| Formula | Space group | Method | avg. NN distance (Ga) [Å] |
|---|---|---|---|
| AlGaB10N10As2 | P1 | r²SCAN+D3(BJ) | 1.936 |